Simulation summary

With r2SCAN, we obtain for a hafnium vacancy (VHf) in ferroelectric orthorhombic HfO2 (μ_tot(q = 0) = 0 μB, μ_tot(q = -1) = 1 μB) (remark: the same atoms are lower as another defect; a lower electronic state was found; the carrier changes its orbital on the way; one vibration describes it poorly; from an extrapolated curve; such barriers missed their lab check, and real ones can be far lower) a classical capture barrier from the configuration-coordinate curves (electron capture at charge 0) of 0.00 eV.

Calculations on a 2-atom Ni cluster on Si(111), with one CH3 on each top Si atom (lowest form found, unreacted with the surface) with PBEsol (remark: the same calculation in r2SCAN+rVV10 missed its lab check; may include a change of the surface itself; an atom lies within the surface) yield an energy per atom relative to the bulk metal of 1.20 eV and a binding energy per atom against free atoms (positive if bound) of 4.26 eV.

With PBEsol on HSE06 geometries, we obtain for a pair made of a magnesium-on-silicon substitution and a phosphorus-on-silicon substitution (MgSi–PSi) in α-quartz SiO2 (spin-1/2 center with charge 0 and roughly C1 symmetry) (remark: HSE06, which gave the structure, may spread the hole too far) a net spin on all the Mg atoms of -0.01 electrons, a net spin on all the O atoms of 1.01 electrons, a net spin on all the P atoms of 0.00 electrons and a net spin on all the Si atoms of 0.00 electrons.

Calculations on a Ga atom (with a share of the trapped electrons; neighbours O at 1.84, 1.91 and 1.97 Å; nearest metal In at 2.55 Å; 2.6 Å from the defect) at an O vacancy holding one H (charge -1; as H on metal; the missing O was bonded to 1 In, 1 Ga and 1 Zn; nearest metals In at 2.0 Å, Zn at 2.1 Å, Ga at 2.6 Å, Ga at 3.2 Å and Zn at 3.5 Å) in amorphous oxide with a metal composition of In:Ga:Zn = 1:2:1 with HSE06 ΔSCF on r2SCAN geometries (remark: not checked against measurements; a learned potential made the glass; metals trap two of the electrons, and in HSE06 such forms are almost never as stable as charge +1; includes a lasting rearrangement of the glass; without the cell's charged background, about 0.2 eV higher per unit of positive charge) yield a core-level Ga 2p binding-energy shift (relative to its element's mean in the defect-free film) of -0.49 eV.

With HSE06, we obtain for an yttrium-on-aluminum substitution (YAl) in α-Al2O3 (charge +1, spin 1/2, about C1 symmetry, nucleus: Y with 8 O at 2.06 to 3.07 Å, part of the defect, 4.19 Å from the atom with the most spin) (remark: the isotropic part lacks core polarization) an isotropic ⁸⁹Y hyperfine coupling a of -8.29 MHz and an axial ⁸⁹Y hyperfine coupling b (A∥ = a + 2b) of -2.99 MHz.

Calculations on a Zn atom (neighbours O at 1.97, 1.99, 2.01, 2.09 and 2.30 Å; nearest metal Ga at 2.95 Å; 2.18 Å from the defect) at interstitial H (charge +1; as a hydroxyl; nearest metals Zn at 2.2 Å, Zn at 2.4 Å, Zn at 2.7 Å, In at 2.7 Å and In at 2.9 Å) in am-InGaZnO4 with HSE06 on r2SCAN geometries (remark: such values missed their lab check; a learned potential made the glass) yield a quadrupole coupling C_Q of ⁶⁷Zn of 20.5 MHz and a field-gradient asymmetry η of 0.38.

With HSE06 on r2SCAN geometries, we obtain for an In atom (neighbours O at 2.07, 2.14, 2.15, 2.16 and 2.22 Å; nearest metal Ga at 2.93 Å; 5.01 Å from the defect) at an O vacancy (charge +1; the missing O was bonded to 3 In and 1 Zn; nearest metals In at 2.0 Å, Zn at 2.1 Å, In at 2.2 Å, In at 2.6 Å and Zn at 3.6 Å) in amorphous oxide with a metal composition of In:Ga:Zn = 2:1:2 (remark: not checked against measurements; a learned potential made the glass; this method's Ga and In couplings were 30 to 70% too small in two measured radicals; the isotropic part lacks core polarization; this form is never the stable one in HSE06) an isotropic ¹¹⁵In hyperfine coupling of 48.5 MHz, a principal ¹¹⁵In hyperfine value (smallest in size) of 47.9 MHz, a principal ¹¹⁵In hyperfine value (middle in size) of 48.2 MHz and a principal ¹¹⁵In hyperfine value (largest in size) of 49.5 MHz.

Calculations on SiCl4 adsorbed on Si-terminated PtSi(011) (axes b < a < c) precovered with 15.8 Si per nm² (supercell area of 1.58 nm²) with rev-vdW-DF2 (remark: the search may have missed a lower arrangement of the layer) yield a net Bader charge on the adsorbate of -0.04 e, a work function change on adsorption of -0.11 eV and a highest harmonic wavenumber of the adsorbate of 593 cm-1.